[r²SCAN+rVV10] In-Sn-O glass (cation ratio In:Sn = 72:28) (remark: a learned potential made the glass): amorphous limit of thermal conductivity (Cahill–Pohl) at 300 K = 0.92 W m-1 K-1, κ_min (Cahill-Pohl, high-T limit) = 1.0 W m-1 K-1, speed of sound (longitudinal) = 5.16 km s⁻¹, shear wave speed = 2.58 km s⁻¹
[r²SCAN with HSE06's shift] Sn–As–Se glass (7 at.% Sn, 25 at.% As and 68 at.% Se) (remark: a learned potential made the glass): n at 1550 nm = 2.789
[r2SCAN] SiYTiOx glass (Si:Y:Ti = 58:37:5) (remark: a learned potential made the glass): formation energy per atom = -3.249 eV atom⁻¹
[r²SCAN+rVV10] silicon strontium oxide glass (Sr/(Si+Sr) = 0.08) (remark: a learned potential made the glass): high-frequency dielectric constant ε_∞ = 2.22, static dielectric constant = 4.55
[r²SCAN+rVV10] Ge–Se glass (47 at.% Ge and 53 at.% Se) (remark: a learned potential made the glass; this method failed its lab check; its conductivities tend to be low): AF thermal conductivity at 300 K = 0.196 W m-1 K-1, thermal diffusivity κ/(ρc) at 300 K = 0.134 mm²/s
[r²SCAN+rVV10] amorphous Zr58Hf42 oxynitride with 30% N (remark: a learned potential made the glass; this method failed its lab check; its conductivities tend to be low): AF thermal conductivity at 600 K = 1.07 W m-1 K-1
[r²SCAN+rVV10] PbTeOx glass (Pb:Te = 50:50) (remark: a learned potential made the glass; this method failed its lab check; its conductivities tend to be low): AF thermal conductivity at 100 K = 0.234 W m-1 K-1, AF thermal conductivity at 150 K = 0.286 W m-1 K-1, AF thermal conductivity at 200 K = 0.321 W m-1 K-1, AF thermal conductivity at 250 K = 0.346 W m-1 K-1, AF thermal conductivity at 400 K = 0.386 W m-1 K-1, AF thermal conductivity at 500 K = 0.398 W m-1 K-1
[r²SCAN+rVV10] TaAlHfOx glass (Ta:Al:Hf = 40:31:29) (remark: a learned potential made the glass; this method failed its lab check; its conductivities tend to be low): AF thermal conductivity at 100 K = 0.353 W m-1 K-1, AF thermal conductivity at 150 K = 0.494 W m-1 K-1, AF thermal conductivity at 200 K = 0.601 W m-1 K-1, AF thermal conductivity at 250 K = 0.683 W m-1 K-1, AF thermal conductivity at 400 K = 0.823 W m-1 K-1, AF thermal conductivity at 500 K = 0.870 W m-1 K-1